Simulation summary

* bixbyite In2O3 in Ia-3, Cu on In's site, charge +1, spin 3/2, on the In site with 6 O at a mean 2.18 Å, about C1 symmetry, nucleus: In with 5 O at 2.09 to 2.18 Å, 3.49 Å from the atom with the most spin: HSE06 (remark: the ground state is unsure) CQ(¹¹⁵In) -143 MHz, quadrupole asymmetry parameter 0.87, site spin magnetisation (Voronoi-cell integration) -0.007 electrons, s contribution to the site's PAW-sphere spin magnetisation -0.010 electrons, p-projected spin magnetization within the atom's PAW sphere -0.009 electrons, d-projected spin magnetization within the atom's PAW sphere 0.008 electrons
* monoclinic InGaZnO₄ in P2/m, #10, N in an interstitial position (Nᵢ), Ga and Zn ordered in rows, charge +1, spin 1, about Cs symmetry, nucleus: In with 5 O at 2.09 to 2.26 Å and 1 N at 2.26 Å, 2.26 Å from the atom with the most spin, mean of 2 alike: HSE06 (remark: this charge is never the stable one) CQ(¹¹⁵In) 180 MHz, quadrupole asymmetry parameter 0.50, site spin magnetisation (Voronoi-cell integration) 0.029 electrons, s contribution to the site's PAW-sphere spin magnetisation 0.004 electrons, p-projected spin magnetization within the atom's PAW sphere 0.013 electrons, d-projected spin magnetization within the atom's PAW sphere 0.017 electrons